First-principles data

[r²SCAN+rVV10] PdSi(111) [Pnma] deposited on BAsO₄(100) [I-4]: shortest distance across the interface = 1.60 Å, interface dipole = -0.912 eV
[a dielectric-dependent hybrid + SOC] Ba0.5Ca0.5HfO3/SrSnO3 on SrSnO3(001) (remark: this method failed a lab check: barrier for electrons): barrier height for electrons going from the first layer to the second layer = -1.88 eV
[r²SCAN+rVV10] RbSmS₂(0001) [R-3m] deposited on Al₂O₃(0001) [R-3c]: work of interfacial separation = 0.479 J/m², shortest distance across the interface = 2.50 Å, interface dipole = -2.75 eV
[r²SCAN+rVV10] TlInS₂(10-10) [P6₃/mmc] deposited on BaO₂(001) [I4/mmm]: work of interfacial separation = 0.339 J/m², shortest distance across the interface = 2.51 Å, interface dipole = 0.00577 eV
[a dielectric-dependent hybrid + SOC] junction between K₀.₅Na₀.₅TaO₃ and SrHfO₃, coherently strained to (001)-oriented KTaO₃: barrier height for holes going from the first layer to the second layer = 0.232 eV, calculated energy gap of the first layer = 3.86 eV, calculated energy gap of the second layer = 6.31 eV
[r²SCAN+rVV10] 2D heterostructure WS₂/PdSe₂: binding energy E_b = 15.6 meV/Å^2, vertical distance between the layers = 3.33 Å, interface dipole = 0.0280 eV
[r²SCAN+rVV10] I4/mmm La2BiO2(101) on P21/c As2Se3(010) (remark: this method failed a lab check: work of separation): work of interfacial separation = 0.712 J/m²
[r²SCAN+rVV10] RbHoSe₂(0001) [R-3m] deposited on Cd₂GeAs₄(100) [Pnma]: work of interfacial separation = 0.349 J/m², shortest distance across the interface = 3.47 Å, interface dipole = -3.00 eV